First-principles data

Crystal  Space group  System  Theory  Remark  Result  expt.
PVO4(100) surface  I-4  7.9 Å thick  DFT (PBE)  -  surface energy 0.65 J/m2  -
Sn3S5Se  P3m1  phosphorus replacing sulfur (site 1 of 5), 1 out of 20  LAK  doubtful: it includes the strain energy of another functional's geometry  substitution energy 2.62 eV  -
Ta3Ge5Si(001) surface  C2  6.8 Å thick  DFT (PBE)  -  mean distance to the nearest neighbour 2.662 Å; distance between the film's outermost nuclei 4.894 Å; shortest distance between two atoms 2.554 Å  -
Mo2S2SeTe  P3m1  bismuth replacing tellurium, 1 out of 4  vdW-DF-C09  -  substitution energy 1.17 eV  -
W2MoSi4Ge2  C2  -  HSEsol  -  theoretical smallest direct gap 0.820 eV  -
Ga4P2AsSb  I-4  neutral vacant antimony site, supercell of 32 atoms  DFT (PBEsol)  doubtful  net spin moment of the cell 0.399 μB; largest spin moment on one atom 0.048 μB  -
VWN2(100) surface  Imm2  5.6 Å thick  BLYP  -  density of states within about 0.2 eV of the Fermi level 0.703 states/eV per atom  -
In3Ga5P6AsSb  Cm  -  DFT (PBE)  -  energy of mixing from In8P6AsSb and Ga8P6AsSb in the Cm structure 20.28 meV/atom  -
antimony  -  (0001)-cut slab, approx. thickness 11 Å, Sn instead of the outermost Sb  HSE06 hybrid DFT  -  theoretical band gap 0.00 eV  -
ZrWN2(11-20) surface  P-6m2  5.5 Å thick  DFT (PBEsol)  -  density of states within about 0.2 eV of the Fermi level 0.214 states/eV per atom  -
W3Ge2Si4  Fmm2  (010) surface, 13.9 Å film  DFT (PBE)  -  surface energy 1.89 J/m2  -
Ga3As2Sb  I-4m2  -  DFT (PBE)  doubtful: the gap is so narrow that the bands may be crossed or inverted  theoretical band gap 0.12 eV  -
Mo2VS4Se2  Cm  sheet, 2 layers  r2SCAN meta-GGA  doubtful  work function 5.57 eV  -
Nb2AsP(010) surface  Imm2  3.4 Å thick  DFT (PBEsol)  -  electron affinity 4.87 eV  -
Ge2SnN4  Pm  -  PBEsol+D3(BJ)  -  electron effective mass 0.19 m_e  -
HZO  P-4m2  -  r2SCAN meta-GGA  -  theoretical widest gap near the Fermi level 4.838 eV; theoretical gap between filled and empty levels 4.838 eV  -
rock-salt zirconium nitride(001) surface  Fm-3m  15.9 Å thick  DFT (PBEsol)  doubtful  work function 2.30 eV  ZrN (Fm-3m): work function = 3.9 eV
Al3BN4  Cmc2_1  neutral native aluminum interstitial, supercell of 32 atoms  HSE06 hybrid DFT  -  theoretical widest gap near the Fermi level 1.583 eV; theoretical gap between filled and empty levels 1.313 eV; net spin moment of the cell 1 μB; largest spin moment on one atom 0.155 μB  -
TiWTe8  P422  -  DFT (PBEsol)  -  formation energy -0.20 eV/atom  -
Pt4GeSi  C2/m  -  DFT-LDA  -  density of states within about 0.2 eV of the Fermi level 0.250 states/eV per atom  -
CoCu(10-10) surface  P-3m1  6.5 Å thick  DFT (PBE)  -  magnetic moment 0.86 μB/atom  -
Hf2ZrTiO8  Pmmm  -  MACE-MPA-0+D3(BJ) (machine-learned potential)  -  volume 12.2 Å³/atom  -
HfNi2Si2  I4/mmm  gallium replacing silicon, 1 out of 10  SevenNet-0 (machine-learned potential)  -  substitution energy 0.94 eV  -
InGa2AlSb4  R3m  (11-20) surface, 11.0 Å film  r2SCAN+rVV10  -  theoretical smallest direct gap 0.843 eV  -